Q: What does PBE+D3(BJ) give for NbW2MoS8 in P-6m2 (remark: doubtful)?
A: The mean density of states in a window of roughly ±0.4 eV centred on EF is 0.186 states/eV per atom.

Task: estimate the optB88-vdW result for V2WMoS8 in Pmm2 (remark: doubtful).
Answer: mean density of states in a window of roughly ±0.4 eV centred on EF 0.466 states/eV per atom

Task: estimate the r2SCAN result for VW2MoSi8 in P2/m.
Answer: mean density of states in a window of roughly ±0.4 eV centred on EF 0.237 states/eV per atom

Q: What does r2SCAN give for HfTaC2 in P2/m (P2/m order)?
A: The mean density of states in a window of roughly ±0.4 eV centred on EF is 0.238 states/eV per atom and the ΔE relative to the Pm configuration is -2.825 meV/atom.

Q: What does PBE give for Ti2HfO5 in Cm (+2.4% biaxial strain in the (001) plane, other dimensions held)?
A: The mean density of states in a window of roughly ±0.4 eV centred on EF is 0.421 states/eV per atom.

Q: What does r2SCAN give for WV3SeTe7 in Pm (-0.5% biaxial strain in the (001) plane)?
A: The mean density of states in a window of roughly ±0.4 eV centred on EF is 0.613 states/eV per atom.

Q: What does PBE give for Pb2SnSe3 in Pmmm (at 1.5 GPa)?
A: The mean density of states in a window of roughly ±0.4 eV centred on EF is 0.385 states/eV per atom.

Task: estimate the PBEsol result for Ba4BiSb in I4mm.
Answer: mean density of states in a window of roughly ±0.4 eV centred on EF 0.555 states/eV per atom

Task: estimate the PBEsol result for Ti5S8 in C2/m (+2.4% biaxial strain in the (001) plane, other dimensions held).
Answer: mean density of states in a window of roughly ±0.4 eV centred on EF 0.583 states/eV per atom, strain energy 8.933 meV/atom and average in-plane normal stress (+ tensile, − compressive) 3.899 GPa

Q: What does PBEsol give for PbGe3 in Cm?
A: The mean density of states in a window of roughly ±0.4 eV centred on EF is 0.157 states/eV per atom, the G_Hill is 22.90 GPa, the E_VRH is 59.26 GPa, the VRH Poisson's ratio is 0.294, the aggregate compressional wave velocity VP is 3.534 km/s and the transverse acoustic velocity vT in polycrystalline form is 1.909 km/s.

Q: What does revPBE give for HfZr5Ti4Si6 in Amm2?
A: The mean density of states in a window of roughly ±0.4 eV centred on EF is 0.592 states/eV per atom.

Task: estimate the LDA result for Ge4TeS3Se4 in P3m1 (on the lattice of Pt4TeS3Se4).
Answer: mean density of states in a window of roughly ±0.4 eV centred on EF 0.413 states/eV per atom

Q: What does PBEsol give for HfNbTi2O8 in Cmm2 (-2% uniaxial strain along [100])?
A: The mean density of states in a window of roughly ±0.4 eV centred on EF is 0.343 states/eV per atom, the degree of spin polarisation around EF is 42.47 %, the largest atomic spin magnetic moment is 0.312 μ_B, the strain energy is 6.121 meV/atom and the σ_uniaxial (tensile > 0) is -8.543 GPa.

Task: estimate the SCAN result for L10 PdAu (remark: doubtful: the average over energy may be far from the value at the Fermi level itself, and can even change the other way).
Answer: mean density of states in a window of roughly ±0.4 eV centred on EF 0.682 states/eV per atom

Task: estimate the r2SCAN result for NiGe2 in Cmce (+1% biaxial strain in the (001) plane).
Answer: mean density of states in a window of roughly ±0.4 eV centred on EF 0.361 states/eV per atom and average in-plane normal stress (+ tensile, − compressive) 2.353 GPa

Task: estimate the PBE+D3(BJ) result for NbV2ReS8 in P3m1.
Answer: mean density of states in a window of roughly ±0.4 eV centred on EF 0.581 states/eV per atom and degree of spin polarisation around EF -6.38 %

Task: estimate the r2SCAN result for K2AuF4 in C2/m (started as C2/m) (remark: doubtful).
Answer: mean density of states in a window of roughly ±0.4 eV centred on EF 0.337 states/eV per atom

Q: What does PBE give for ordered W0.5Mo0.5N in P3m1 (P3m1 order with 12% unlike pairs)?
A: The mean density of states in a window of roughly ±0.4 eV centred on EF is 0.366 states/eV per atom.

Task: estimate the PBE result for RuAl2 in Pmmn.
Answer: mean density of states in a window of roughly ±0.4 eV centred on EF 0.407 states/eV per atom, direction-averaged ωp 5.765 eV and ρ0λ averaged over transport directions 11.09 10⁻¹⁶ Ω m²

Q: What does PBE give for Al3V3N8 in P-6 (-1.6% uniaxial strain along [1-100]) (remark: doubtful)?
A: The mean density of states in a window of roughly ±0.4 eV centred on EF is 0.161 states/eV per atom.

Q: What does PBEsol give for Co3Ni3Sn4S4 in Cm?
A: The mean density of states in a window of roughly ±0.4 eV centred on EF is 0.631 states/eV per atom.

Q: What does LDA give for NbMo2ReS8 in P3m1?
A: The mean density of states in a window of roughly ±0.4 eV centred on EF is 0.377 states/eV per atom.

Q: What does PBE give for NbSiC2 in P3m1 (P3m1 order with 12% unlike pairs)?
A: The mean density of states in a window of roughly ±0.4 eV centred on EF is 0.253 states/eV per atom and the ΔE relative to the P63mc configuration is -147.2 meV/atom.

Task: estimate the PBEsol result for Co9S8 in Fm-3m (-3% uniaxial strain along [001]).
Answer: mean density of states in a window of roughly ±0.4 eV centred on EF 0.397 states/eV per atom, strain energy 8.942 meV/atom and σ_uniaxial (tensile > 0) -7.306 GPa